## NiInSb (F$\bar{4}$3m)
r2SCAN+rVV10 results
formation enthalpy: -0.19 eV per atom

## Ge$_{3}$AsP$_{2}$ (C2/m)
r2SCAN's bands fitted to HSE06's (with spin-orbit coupling) results
HSE06+SOC band gap of the bands used: 1.39 eV

## Mn$_{2}$VO$_{5}$ (Pnma)
r2SCAN results
calculated density: 4.14 g/cm^3
energy relative to the most stable decomposition products: 33 meV per atom
cohesive energy E$_{c}$: 5.43 eV per atom

## Y$_{6}$PtS$_{5}$(11$\bar{1}$) surface (C2/m)
r2SCAN results
vacuum work function: 2.44 eV

## Ti5O (C2/c), (110) surface
r2SCAN results
surface energy γ: 2.26 J m⁻²

## Fe$_{5}$Co$_{3}$(310) surface (Im$\bar{3}$m)
r2SCAN results
surface energy γ: 2.91 J m⁻²

## Ca$_{4}$MnTe$_{5}$ (I$\bar{4}$)
r2SCAN+rVV10, with HSE06's ε∞ results
frequency of the highest optical mode at the Γ point (LO–TO splitting included): 225 cm-1

## FeSi-type RuSi (P213), temperature: 300
HSE06 results
κ$_{L}$ along c at 300 K (HSE06, phonon BTE): 19.62 W m⁻¹ K⁻¹

## Co$_{2}$ZnSi (P4/mmm)
r2SCAN, from the optical spectrum results
free-carrier plasma frequency ω$_{p}$: 4.29 eV

## Li2SrSiTe4 (I-42m)
r2SCAN+rVV10 results
formation enthalpy: -0.99 eV per atom

## Hf$_{2}$CuGa$_{3}$(010) surface (Cm)
r2SCAN results
vacuum work function: 4.44 eV

## Li$_{2}$BaMg$_{10}$ (Fmmm)
r2SCAN results
net spin moment: 0.00 μB/atom